Crystal  Space group  System  Theory  Remark  Result
hafnium diboride  P6/mmm, no. 191  zirconium diffusing by the vacancy mechanism, Hf sublattice, paired with V_Hf, rich limits at the elemental references or the onset of spontaneous vacancy formation, other compounds not considered  PBEsol on r2SCAN geometries  the same calculation in r2SCAN missed its lab check; may not be converged with the cell's size; diffusion in real samples may be far faster  Hf-rich activation energy for diffusion via equilibrium vacancies 11.84 eV; B-rich activation energy for diffusion via equilibrium vacancies 8.60 eV
4H-SiC  P63mc  Si on C's site next to vanadium (V, which isn't a vacancy) on Si's site, 4H polytype, charge -1, spin 1, on the quasi-cubic site of C and the quasi-cubic site of Si, about C3v symmetry, nucleus: C with 3 Si at 1.83 to 1.84 Å and 1 V at 2.00 Å, 2.0 Å from the atom with the most spin, mean of 3 alike  PBEsol on HSE06 geometries  -  A_iso(¹³C) -7.40 MHz; b(¹³C) (where A∥ = a + 2b) 1.70 MHz; spin-up minus spin-down electron count in the atom's Voronoi cell 0.026 electrons
hydroxylated α-Al2O3(0001) (15.3 bridging OH/nm²)  -  C atom (in a molecule with no bond to the surface; bonded to 2 H and 2 C; one of 2 alike) of intact adsorbed 3-hexyne, at a coverage of 0.73/nm²  r2SCAN ΔSCF on r2SCAN+rVV10 geometries  not checked against measurements  core-level C 1s binding-energy shift (relative to C bonded to 2 H and 2 C in gaseous hexyne) -1.03 eV; initial-state part of the C 1s shift (relative to C bonded to 2 H and 2 C in gaseous hexyne) -0.17 eV; final-state (screening) part of the C 1s shift (relative to C bonded to 2 H and 2 C in gaseous hexyne) -0.86 eV
SiO2(101) (α-cristobalite, 4.9 single silanols/nm²)  -  band of the O-H stretch of weakly hydrogen-bonded OH bonded to Si (the lower in wavenumber of 2 such; one mode per cell) at the reacting site before the step O-H* + Hf(MeCp)2Me(OMe) → O-Hf(MeCp)Me(OMe)* + MeCpH, in-plane cell area of 1.6 nm²  rev-vdW-DF2  not checked against measurements  IR band intensity per simulation cell (electric field along the surface normal) 17 km/mol
Ge dangling bond backed by two Si and one Ge near the interface of SiO2 on relaxed Si0.5Ge0.5(001)  -  0.9 Å into the Si0.5Ge0.5 from interface 1, total charge 0, reaction: Ge-H + H2O → Ge-OH + H2  r2SCAN + harmonic transition-state theory  one path at one site in one model; only H's modes are counted; no tunnelling; not checked against measurements  H/D KIE for the forward step at 125 °C 5.5; H/D KIE for the forward step at 400 °C 2.9; hydrogen-to-deuterium isotope effect on the backward reaction rate at 125 °C 3.2; hydrogen-to-deuterium isotope effect on the backward reaction rate at 400 °C 2.4
short-circuited W(110)/HfO2(001)/W(110) capacitor with a polar Pca2_1 film  -  8 cation planes thick, bcc W strained to fit the film, abrupt single-domain model, polarization counted from cubic fluorite, with 1 O added for each outermost cation at its top interface, polarized toward the top interface  r2SCAN+rVV10  not checked against measurements  through-thickness electric field in the film (positive along P, negative against it) 0.0 MV/cm
beta-Ga2O3  C2/m  Mg on Ga's site next to interstitial Ga, charge +1, spin 1/2, on the Ga site with 6 O at a mean 2.00 Å, about C1 symmetry, nucleus: O with 3 Ga at 1.85 to 1.97 Å, 2.94 Å from the atom with the most spin  PBEsol on HSE06 geometries  this charge is never the stable one  ¹⁷O A_iso -79.2 MHz; anisotropic ¹⁷O hyperfine coupling constant b (A∥ = a + 2b) -10.4 MHz; ¹⁷O quadrupole coupling constant 5.68 MHz; spin-up minus spin-down electron count in the atom's Voronoi cell 0.075 electrons
diamond cubic elemental silicon  -  nickel interstitial paired with sulfur on a lattice site (Ni_i–S_Si), most favourable atomic arrangement for each defect charge  DFT (r2SCAN)  -  lowest principal elastic dipole moment at charge +2 and E_F = E_v (positive sign: defect expands the lattice) 1.7 eV; middle of the three eigenvalues of the elastic dipole P, charge state q = +2, Fermi level pinned at the VBM, P > 0 for expansion 3.8 eV; highest elastic dipole principal value for the defect with charge +2, Fermi level at the top of the valence band (expansion positive) 7.4 eV
aqueous oxidation of the Si-H bond of SiH2(CH3)-H (a cluster model of hydrogen-rich SiC or SiCO) by H2O2  -  oxidation in a single elementary step, 1 molar etchant, 3 more waters included explicitly  LC-ωPBE-D3(BJ)/SMD//B3LYP-D4  this method missed its lab check  Gibbs energy of activation at 25 °C taken as the largest increase from the reactants or any preceding minimum 162.2 kJ/mol; lg(k/s⁻¹) per bond from Eyring theory at 25 °C and c(etchant) = 1 mol/L -15.6
Mo–O bond breaking mediated by two HF in the MoO3 model compound MoO2(OH)-OMoO2OH in water  -  with 3 extra waters treated explicitly, 1 mol L⁻¹ preassembled etchant, metal first coordinates the incoming group  ωB97M-V/SMD//B3LYP-D4  this method missed its lab check; includes the metal's uptake of water; the metal may hold too few waters; forms with a further bridge, which can be much lower, were left out  Gibbs free energy of the reactant complex relative to the separated reactants at 25 °C 8.5 kJ/mol; Gibbs free energy change at 25 °C from the separated reactants to transition state 1 (Mo-F bond-forming step) 18.1 kJ/mol; free energy of intermediate 1 (bond not yet cleaved, new ligand other than water bound to the metal) at 25 °C with respect to the separated reactants -14.5 kJ/mol; ΔG(separated reactants → Mo-O cleavage TS3) at 25 °C -1.4 kJ/mol
dissociation of [Sn(C6H5O2)(H2O)2]⁺ into [Sn(C6H4O2)(H2O)2] and H⁺ in aqueous solution  -  ligand, in any protonation state: catecholate  r2SCAN-D4/SMD//B3LYP-D4 with no outer waters and a literature proton hydration energy  the same calculation in ωB97M-V/SMD missed its lab check; the method's mean absolute error on like measurements is 4.0 log units  acidity constant pK_a at 25 °C -1.3
defect complex V_O + 2 F near the heterointerface of an amorphous La2O3 film on amorphous SiO2  -  depth in a-La2O3 = 0.5 Å, relative to interface 1  hybrid DFT (HSE06)  one site in one model; a nearby site is lower; a lower state of another sort isn't counted; a lower structure may be missing; not checked against measurements  F binding energy, positive when bound, referenced to 2 separate F_i 4.8 Å into a-SiO2, E_F at the VBM of a-La2O3 6.62 eV
Al0.25Ga0.75N with SiO2 films on its polar faces  -  Ga atom (bonded to 3 N at 2.17 to 2.27 Å; 0.0 Å from the defect's centre; 0.2 Å into the Al0.25Ga0.75N from the interface at the metal face (0001) of Al0.25Ga0.75N) at a Ga dangling bond (backed by three N) (charge -1; 0.2 Å into the Al0.25Ga0.75N from the interface at the metal face (0001) of Al0.25Ga0.75N) in a stack  hybrid DFT (HSE06)  one small model of the interface  Ga IAO charge (ground state) 0.35 e
hexagonal La2O3  P-3m1  vanadium (V, which isn't a vacancy) on La's site, net spin 3 μB at charge -1 and 4 μB at charge -2, in a metastable form at charge -1  DFT (r2SCAN)  it has rearranged away from the named sites; such barriers missed their lab check, and real ones can be far lower  classical electron trapping barrier from configuration-coordinate potential energy curves, defect charge -1 before capture 0.11 eV
surface reaction NH2* → NH* + H* over θ-CuAl2(101) (Al/Cu termination)  -  -  harmonic transition-state theory on r2SCAN+rVV10//rev-vdW-DF2  the same calculation in rev-vdW-DF2 missed its lab check on barriers  base-10 logarithm of the forward reaction rate constant in s⁻¹ at 200 °C -2.1; base-10 logarithm of the forward reaction rate constant in s⁻¹ at 300 °C 0.5; base-10 logarithm of the forward reaction rate constant in s⁻¹ at 400 °C 2.4; 300 °C reverse rate constant per site at unit coverages, log10(k/s⁻¹) 0.3
amorphous Ga-Zn mixed oxide with a molar Ga-to-Zn ratio of 2:1  -  O atom (bonded to 3 Ga; 3.34 Å from the defect) at an O vacancy with one H 4.1 Å away (charge -1; as H on metal; the missing O was bonded to 2 Ga and 1 Zn; the metals nearest to the vacant site are Zn at 1.3 Å, Ga at 1.4 Å, Ga at 2.5 Å, Ga at 3.3 Å and Ga at 3.7 Å)  HSE06 on r2SCAN geometries  such values missed their lab check; a learned potential made the glass; metals trap two of the electrons; includes a lasting rearrangement of the glass  NQCC C_Q for ¹⁷O 6.06 MHz
Sb substituted for a single top-layer atom at the (111) face of ferromagnetic Ni  -  -  BEEF-vdW on rescaled rev-vdW-DF2 geometries  the same calculation in rev-vdW-DF2 missed its lab check on pure metals  E_f(Sb_Ni) vs. SbH3(g) − 3/2 H2(g) and FM solid Ni -2.94 eV; energy change on moving the impurity to this site from an equivalent site 4.0 Å below the surface -1.57 eV
aqueous conversion of [Ce(O2)(H2O)7]²⁺ (distorted tricapped trigonal prismatic, singlet, ligand bound by 2 O) to [Ce(O2)(H2O)5]²⁺ (pentagonal bipyramidal, singlet, ligand bound by 2 O)  -  balanced by liquid water; ligand, in any protonation state: peroxide  ωB97M-V/SMD//B3LYP-D4 with no outer waters  not checked against measurements  change in standard Gibbs free energy at 25 °C 9.8 kJ/mol
iridium monosilicide  Pnma, no. 62  copper diffusing by the vacancy mechanism, Ir sublattice, paired with V_Ir, lattice parameters b < a < c  optB86b-vdW on r2SCAN geometries  the same calculation in r2SCAN missed its lab check; an upper bound  activation energy of diffusion at a fixed vacancy concentration 2.82 eV
clean (110) surface of tungsten  -  surface W atom (bonded to 10 W, and to C and In of the adsorbate; level with the adsorbate-free surface's top heavy atom) beside the adsorbed product of the step InMe3 → InMe2* + Me*, at a coverage of 0.88/nm²  r2SCAN ΔSCF on r2SCAN+rVV10 geometries  its lab check passed, but had no case like this; the product may have lower forms  W 4f7/2 core-level binding energy (CLBE, Fermi-level reference, aligned to one measured peak) 31.25 eV; E_B(W 4f7/2) − E_B(substrate W 4f7/2) -0.14 eV; W 4f7/2 XPS shift due to initial-state effects, measured from the substrate's own peak -0.01 eV; final-state (screening) contribution to the W 4f7/2 binding energy shift from the substrate line -0.13 eV
the reactant complex of the gas-phase ligand exchange TiHCpCl2 + BH3 → TiH2CpCl + BH2Cl  -  singlet  PW6B95-D3(BJ)//ωB97X-D3(BJ)  not checked against measurements  H(298 K) − ΣH(free reactants, 298 K) -170.3 kJ/mol
unpassivated (110) face of rutile-structured SnO2  -  ordered monolayer of the sulfonic acid C18H38O3S (R-SO3H → RSO3* + H*, R = octadecyl, H* on a surface anion), 3.11 molecules/nm², 2 per cell  rev-vdW-DF2  this kind of calculation missed its lab check; sensitive to the slab's thickness  adlayer thickness from the outermost atom of the uncoated surface to that of the adsorbates, disregarding hydrogen 14.1 Å
bare RuAl(110)  -  ordered monolayer of the thiol C11H22S (R-SH → RS* + ½ H2, R = undec-10-enyl), 3.99 molecules per nm², 1 per cell  BEEF-vdW on rev-vdW-DF2 geometries  this kind of calculation missed its lab check; r2SCAN+rVV10's magnetism here may be an artefact; such changes were mostly too negative  ΔΦ -0.84 eV
layered hexagonal (held flat) GaN with Zn on 8.33% of the cation sites and Hf on 8.33% of the cation sites  -  clamped to the wurtzite phase's (0001) plane at 0% biaxial strain, one quasi-random Ga40Zn4Hf4N48 cell  r2SCAN+rVV10  -  CN_eff(Ga) 3.1; average bond distance of Ga to its bonded neighbors 1.858 Å; CN_eff(Zn) 3.0; average bond distance of Zn to its bonded neighbors 1.912 Å; CN_eff(Hf) 4.0; average bond distance of Hf to its bonded neighbors 2.023 Å
tungsten monocarbide  P-6m2, no. 187  WC structure, sheared on (0001) along [1-100] with a constant superimposed hydrostatic tensile stress of 2 GPa, otherwise relaxed, stress and strain measured from the prestressed state  DFT (r2SCAN)  not checked against measurements  ideal shear strength (first maximum of the true stress) 35.7 GPa; γ_eng at τ_peak 15.5 %
acetylacetone (enol) adsorbed on bare tetragonal SrTiO3(001), TiO2-ended  -  coverage 0.83 per nm², intact  RPBE-D3//r2SCAN+rVV10  the real surface's reconstruction is left out; at best metastable, as a reacted form is lower in r2SCAN+rVV10  E_ad (negative values indicate attraction to the surface) -1.10 eV
a single Co adatom at an A step (with a square microfacet) of Mg(0001)  -  -  r2SCAN+rVV10  the adatom is metastable, as it's lower once it enters or rearranges the surface  energy at the lower step edge relative to the terrace -0.887 eV
reaction Ti(CH3)2Cp2* + H* → Ti(CH3)2(Cp)* + CpH* on Si/Ti-terminated C54-TiSi2(131) (axes a < b < c)  -  -  r2SCAN+rVV10//rev-vdW-DF2  the same calculation in rev-vdW-DF2 missed its lab check; the path may rise further; only an estimate, as no saddle converged  barrier height from the separately adsorbed reactants 0.47 eV
the reaction N2O* → NO* + N* on Mo(110) precovered with 8.9 Cl per nm²  -  1.12 nm² cell  harmonic transition-state theory on RPBE//rev-vdW-DF2  the layer rearranges into a higher form than its reference, and a lower one may exist; an adsorbed state may be short-lived; the reactant is unbound in this method, so this means little  base-10 logarithm of the forward reaction rate constant in s⁻¹ at 200 °C 9.3; base-10 logarithm of the forward reaction rate constant in s⁻¹ at 300 °C 10.0; base-10 logarithm of the forward reaction rate constant in s⁻¹ at 400 °C 10.5
BHCl2* → BCl2* + H* on Rh(100)  -  -  rev-vdW-DF2  not checked against measurements  reaction energy with each species adsorbed separately -0.28 eV
amorphous In-Zn oxide (In:Zn = 2:1)  -  O atom (bonded to 3 In; 2.01 Å from the defect) at interstitial H (charge -1; as a hydroxyl; nearest metals Zn at 2.5 Å, Zn at 2.7 Å, In at 2.7 Å, In at 3.0 Å and In at 3.0 Å)  HSE06 on r2SCAN geometries  such values missed their lab check; a learned potential made the glass; the structure isn't a minimum in HSE06; it may ionize in a larger cell; metals trap two of the electrons, and in HSE06 such forms are almost never as stable as charge +1; includes a lasting rearrangement of the glass  NQCC C_Q for ¹⁷O 3.91 MHz
lead(II) zirconate  Pbam, no. 55  manganese incorporated on the zirconium sublattice (MnZr), under the most favourable growth conditions for the dopant, Δμ_Mn = -4.33 eV and Δμ_Zr = -9.04 eV relative to the elemental phases  r2SCAN with HSE06 band edges  not checked against measurements  formation energy (E_F = E_g/2) 0.68 eV